Within r2SCAN+rVV10, the reaction PH3(g) → PH2* + H* (dissociative adsorption; PH2 goes to the Ga atom and H to the As atom) at two bonded surface atoms (bare Ga and bare As) on clean Al<sub>0.5</sub>Ga<sub>0.5</sub>As (110) facet (1.36 nm² supercell) (remark: one random arrangement of the alloy) is found to have a new P-Ga bond length in the product of 2.33 Å and a new H-As bond length in the product of 1.51 Å.

Within HSE06, an N atom (bonded to 1 H at 1.01 Å and 2 Si at 1.72 to 1.74 Å; 3.6 Å into the amorphous Si3N4 from the interface) in a stack of model structure 2 for Si<sub>3</sub>N<sub>4</sub> capped with SiO<sub>2</sub> (remark: one small model of the interface) is found to have a q_N (IAO, ground state) of -1.04 e.

Within HSE06 (relaxed in HSE06), N on O's site in amorphous In-Ga-Zn oxide (In:Ga:Zn = 1:1:2) (at an O site originally bonded to Zn at 1.94 Å, Zn at 2.00 Å, In at 2.12 Å, Ga at 2.14 Å) (remark: a learned potential made the glass; not checked against measurements, and a related check on crystals missed; one site in one model) is found to have an O-vacancy filling reaction energy vs. ½N<sub>2</sub> (q<sub>empty</sub> = 0, q<sub>filled</sub> = -1, E<sub>F</sub> at CBM, favorable below zero) of -0.03 eV and an O-vacancy filling reaction energy vs. ½N<sub>2</sub> (q<sub>empty</sub> = +2, q<sub>filled</sub> = -1, E<sub>F</sub> at CBM, favorable below zero) of -1.23 eV.

Within HSE06, the complex formed by Si replacing Al and the N self-interstitial in wurtzite AlN (lowest-energy structure taken separately for each charge) (remark: the pair may not be bound; not checked against measurements) is found to have a change in charged-state formation energy at E<sub>F</sub> = VBM, q = +2, hydrostatic ΔV/V = -1.5% of 185 meV, a change in charged-state formation energy at E<sub>F</sub> = VBM, q = +2, hydrostatic ΔV/V = +1.5% of -178 meV, a ΔE<sub>form</sub> (-2% biaxial strain, (001) plane, q = +2, E<sub>F</sub> at VBM) of 109 meV, a ΔE<sub>form</sub> (+2% biaxial strain, (001) plane, q = +2, E<sub>F</sub> at VBM) of -84 meV, a strain-induced shift in formation energy for the lowest-energy defect orientation, uniaxial stress along [100], -1% strain, q = +2, E<sub>F</sub> = E<sub>VBM</sub> of -60 meV and a strain-induced shift in formation energy for the lowest-energy defect orientation, uniaxial stress along [100], +1% strain, q = +2, E<sub>F</sub> = E<sub>VBM</sub> of -45 meV.

Within ωB97M-V//ωB97X-D3(BJ), the gas-phase dissociation HfCl2(OiPr)⁺ → HfCl(OiPr)⁺ + Cl (remark: not checked against measurements) is found to have an E<sub>diss</sub> at 0 K of 4.89 eV.

Within r2SCAN+rVV10//rev-vdW-DF2, the reaction Ru(acac)2(CO)2(g) + 2 BH3(g) → Ru(s) + 2 BH2OC(CH3)(CHC(CH3)(O))(g) + 1/2 C2H4(g) + CO2(g) (acac: acetylacetonate) (remark: this method missed its lab check, putting depositions too far uphill) is found to have an electronic contribution to the reaction energy of -4.06 eV, a Gibbs free energy of reaction at 200 °C and 1 bar partial pressure of each gas of -4.11 eV, a Gibbs free energy of reaction at 300 °C and 1 bar partial pressure of each gas of -4.16 eV and a Gibbs free energy of reaction at 400 °C and 1 bar partial pressure of each gas of -4.21 eV.

zinc-blende-type AlN alloyed with Nd at a cation fraction of 33.3% (zero external stress, random alloy modelled by one Al<sub>32</sub>Nd<sub>16</sub>N<sub>48</sub> SQS) was studied in HSE06 on r2SCAN+rVV10 geometries (remark: not checked against measurements), where its relative energy (wurtzite phase = 0) equals 69.9 meV per formula unit.

Within r²SCAN, P on C's site next to interstitial H in 4H-SiC in P63mc (4H polytype, charge 0, Cs symmetry, local vibrational mode: the highest of 3, mainly a stretch of Si-H) is found to have a wave number within the harmonic approximation of 2011 1/cm and a wavenumber ν̃ in the harmonic approximation for ²H on the defect's H site of 1439 1/cm.

wurtzite AlN with Ga on 16.7% of the cation sites (stress-free, one quasi-random Al40Ga8N48 cell, uniform polarization reversal through the layered hexagonal structure) was studied in PBEsol, where its switched charge density along c divided by two (P<sub>s</sub>) equals 134.5 μC cm⁻².

CH<sub>3</sub>C adspecies on the Si termination of TaSi<sub>2</sub>(10-12) was studied in rev-vdW-DF2, where its Bader net charge Q<sub>ads</sub> equals -1.65 e, its adsorption-induced work function change at a coverage of one adsorbate per 1.53 nm² equals -0.13 eV and its highest-frequency harmonic mode of the adsorbate equals 2968 1/cm.

Within DLPNO-CCSD(T)/CBS//B3LYP-D4 plus ωB97M-V/SMD solvation, the aqueous reaction Si(OH)<sub>2</sub>NH(SiH<sub>2</sub>NH) (ring cluster model of silicon nitride) + H<sub>3</sub>O⁺ with acid hydrolysis of the Si–N bond at Si(OH)<sub>2</sub>-NH (associative attack at 1 molar etchant, with 3 more water molecules included explicitly) (remark: this method missed its lab check; in ωB97M-V/SMD it lies below a neighboring minimum, so is no barrier from that side) is found to have a Gibbs free energy of TS2 (Si–N bond cleavage with H transfer) relative to the separated reactants at 25 °C of -27.4 kJ mol⁻¹.

Within r2SCAN ΔSCF on r2SCAN+rVV10 geometries, an O atom (in C5H13O2Si; bonded to C and Si; accepting an H bond from O; one of 2 alike) of the adsorbed product of the step O-H* + Si(nPr)(OMe)3 → O-Si(nPr)(OMe)2* + MeOH on amorphous SiO2 with 4.1 OH per nm² (coverage 0.69 per nm²) (remark: its lab check passed, but had no case like this; one small patch, and a learned potential made the glass; the surface is metastable, as it has a lower form; the product may have lower forms) is found to have an O 1s BE (vs. E<sub>vac</sub> of the adsorbate-free surface, one-point calibration to experiment) of 538.57 eV, an O 1s BE shift from the substrate signal of 0.37 eV, an O 1s BE shift from the substrate line (initial-state part only) of 0.28 eV and a final-state (screening) contribution to the O 1s binding energy shift from the substrate line of 0.09 eV.

an O vacancy in amorphous In-Ga oxide (In:Ga = 3:1) (Fermi level at the conduction band minimum, against ½O2) was studied in DD-PBE0 (remark: a learned potential made the glass; not checked against measurements), where its formation energy standard deviation among defect sites, charge +2 equals 0.58 eV.

the transition state for diffusion of H into the stepped Mo(321) surface (the most weakly bound atom of an adsorbed layer of 14.4 H atoms/nm² (8 per cell), with the others left on the surface, between its most stable site up to 2.15 Å deep and that 2.15 to 4.3 Å deep) was studied in rev-vdW-DF2, where its greatest distance moved by a host atom under the combined influence of the cell's H atoms equals 0.23 Å and its total host strain energy E<sub>strain</sub> from all H atoms in the cell equals 0.61 eV.

HfBr2 adsorbed on Hf/N-terminated HfN(100) was studied in rev-vdW-DF2, where its Bader net charge Q<sub>ads</sub> equals -0.34 e, its adsorption-induced work function change at a coverage of one adsorbate per 1.03 nm² equals 0.52 eV and its highest-frequency harmonic mode of the adsorbate equals 212 1/cm.

Bis(ethylcyclopentadienyl)ruthenium adsorbed on a full inhibitor layer of butanal (bound by butanal + H* → C4H9O*; 3.0 per nm²) on hydroxylated monoclinic ZrO2(-111), with 4.5 bridging OH per nm² (1.33 nm² cell, gas at 10 Pa) was studied in transition-state theory on r2SCAN+rVV10 (remark: not checked against measurements; with estimated vibrations), where its log10(θ) at adsorption-desorption equilibrium for the intact molecule, 250 °C, reactions ignored equals -8.2.